Calculated properties

amorphous SiO$_2$ surface bearing 4.1 OH groups per nm², reaction O-H* + MoO2Cl2 → O-MoO2Cl* + HCl at a full inhibitor layer of tris(dimethylamino)(methyl)silane (bound by SiMe(NMe2)3 + H* → SiC5H15N2* + C2H7N; 1.4 per nm²), surface cell area 1.45 nm² by optB88-vdW//r²SCAN+rVV10 (remark: not checked against measurements; one patch of a glass that a learned potential made; the slab has a lower form) -> transition-state energy (relative to the separated reactants) -0.04 eV, activation barrier (from the adsorbed state) 0.69 eV, reaction energy (from the separated reactants to the adsorbed products) -0.13 eV, reaction energy (from the separated reactants to the separated products) -0.01 eV